First-principles data

Compound & Case & Method & Remark & Forward activation barrier from the adsorbed reactant [eV] & Reverse reaction barrier with respect to separately adsorbed products [eV] & Transition-state destabilisation relative to the clean surface, both energies referenced to the gas (positive = less stable) [eV] \\
\hline
HCN* → CH* + N* on Ir(111) precovered with 3.9 N/nm² & lateral cell area: 1.03 nm² & RPBE//rev-vdW-DF2 & the barrier may be too high, as the path starts above the reactants' lowest state; the layer rearranges into a higher form than its reference, and a lower one may exist & 1.50 & 1.62 & 0.81 \\